1. a-Si3N4 surface bearing 4.3 NH2 groups and 4.3 NH groups per nm², tricarbonyl(trimethylenemethane)ruthenium adsorbed on a full inhibitor layer of butanal (bound by butanal → C4H8O*; 0.9 per nm²), 1.16 nm² supercell: rev-vdW-DF2//r²SCAN+rVV10 (remark: not checked against measurements; one patch of a glass that a learned potential made; the slab has a lower form) molecular ΔE_ads (negative for binding) -0.63 eV
2. bare Ru(0001), RuO4 adsorbed on a full inhibitor layer of HCOOH (bound by HCOOH → CHO2* + ½ H2; 7.6 per nm²), less one molecule per cell,, 1.57 nm² cell: r²SCAN+rVV10 (remark: not checked against measurements; the inhibitors move aside, over an unknown barrier) molecular ΔE_ads (negative for binding) -2.61 eV
3. amorphous SiO2 with 4.1 OH per nm², MoO2Cl2 adsorbed on a full inhibitor layer of pyridine (bound by pyridine → pyridine*; 2.1 per nm²), 1.45 nm² cell: ωB97M-V//r²SCAN+rVV10 (remark: not checked against measurements; one patch of a glass that a learned potential made; the slab has a lower form) molecular ΔE_ads (negative for binding) -1.15 eV
4. bare W(110), bis(ethylbenzene)molybdenum adsorbed on a full inhibitor layer of (dimethylamino)trimethylsilane (bound by SiMe3(NMe2) → SiC5H14N* + ½ H2; 2.0 per nm²), 1.48 nm² cell: optB88-vdW//r²SCAN+rVV10 (remark: not checked against measurements; a structure isn't fully relaxed) molecular ΔE_ads (negative for binding) -1.00 eV
5. TiN (100), bare, HfCl4 adsorbed on a full inhibitor layer of aniline (bound by aniline → C6H6N* + ½ H2; 4.5 per nm²), less one molecule per cell,, 1.78 nm² supercell: optB88-vdW//r²SCAN+rVV10 (remark: not checked against measurements) molecular ΔE_ads (negative for binding) -0.74 eV
6. amorphous Al2O3 surface with an OH density of 7.2 nm⁻², W(CO)6 adsorbed on a full inhibitor layer of aniline (bound by aniline + OH* → C6H6N* + H2O; 4.5 per nm²), less one molecule per cell,, 1.11 nm² supercell: HSE06-D3(BJ)//r²SCAN+rVV10 (remark: not checked against measurements; one patch of a glass that a learned potential made; the slab has a lower form) molecular ΔE_ads (negative for binding) -0.60 eV